When orthorhombic TiMnCoO4 (space group Imma) is calculated with r²SCAN+U, the volume is 11 Å³ per atom.
We ran r²SCAN+U on monoclinic VMg2O3 (space group C2/m) and found that its volume is 10 Å³ per atom.
We ran DFT-r2SCAN on PtAu2O5 (space group P-1) and found that its volume is 13 Å³ per atom.
We ran r²SCAN+rVV10 on Pb2F3 (space group Pmc21) and found that its volume is 17 Å³ per atom.